Computed values

hydroxylated hexagonal-phase La₂O₃ (0001) (OH coverage = 10.0 nm⁻²), reaction O-H* + Ti(NMe2)4 → O-Ti(NMe2)3* + HNMe2 (first ligand exchange), 1.20 nm² slab cell
functional: r²SCAN+rVV10
H-N distance at the transition state (a bond that the reaction forms): 1.36 Å
Ti-O distance at the transition state (a bond that the reaction forms): 2.07 Å
O-H distance at the transition state (a bond that the reaction breaks): 1.15 Å
Ti-N distance at the transition state (a bond that the reaction breaks): 2.13 Å
lower bound on the transition state's imaginary frequency: 742 cm-1

α-cristobalite SiO₂(101) surface with a single-silanol density of 4.9 nm⁻², reaction O-Mn(iPr-amd)* + N2H4 → O-Mn(NHNH2)* + HiPr-amd (co-reactant's ligand exchange; following O-H* + Mn(iPr-amd)2 → O-Mn(iPr-amd)* + HiPr-amd; the grafted Mn is bonded to one O and one OH of the surface; iPr-amd = N,N'-diisopropylacetamidinato), 1.63 nm² slab cell
functional: r²SCAN+rVV10
H-N distance at the transition state (a bond that the reaction forms): 1.29 Å
Mn-N distance at the transition state (a bond that the reaction forms): 2.11 Å
N-H distance at the transition state (a bond that the reaction breaks): 1.29 Å
Mn-N distance at the transition state (a bond that the reaction breaks, shorter of two): 2.06 Å
Mn-N distance at the transition state (a bond that the reaction breaks, longer of two): 3.06 Å
lower bound on the transition state's imaginary frequency: 914 cm-1

β-Si₃N₄(0001) terminated with 6.0 NH₂ and 6.0 NH groups per nm², reaction N-H* + W(NtBu)2(NMe2)2 → N-W(NtBu)(NHtBu)(NMe2)2* (addition across a double bond), periodic cell with a 1.50 nm² cross section
functional: r²SCAN+rVV10
H-N distance at the transition state (a bond that the reaction forms): 1.28 Å
W-N distance at the transition state (a bond that the reaction forms): 2.38 Å
N-H distance at the transition state (a bond that the reaction breaks): 1.33 Å
lower bound on the transition state's imaginary frequency: 1447 cm-1